DFT results

- WSi2 (I4/mmm, no. 139), 0.2 atomic percent excess silicon: RPBE + dilute-defect thermodynamics (remark: the same calculation in r2SCAN missed its lab check on diffusion in compounds; may not be converged with the cell's size) c-axis effective activation energy for diffusion mediated by Si vacancies at 300 °C, E_f + Em 3.70 eV, c-axis effective activation energy for diffusion mediated by W vacancies at 300 °C, E_f + Em 7.08 eV, apparent activation energy for diffusion parallel to c by the Si interstitial mechanism at 300 °C, formation and migration energies combined 6.87 eV